With PBEsol on HSE06 geometries, we obtain for a substitutional Tc impurity in Si (silicon) (charge 0, spin 1/2, about D2d symmetry, nucleus: Si with 4 Si at 2.35 to 2.36 Å, 3.87 Å from the atom with the most spin, mean of 8 alike) (remark: another electronic state than HSE06's; not a gapped ground state in this method; the isotropic part lacks core polarization) an isotropic ²⁹Si hyperfine coupling a of -0.14 MHz and an axial ²⁹Si hyperfine coupling b (A∥ = a + 2b) of 0.20 MHz.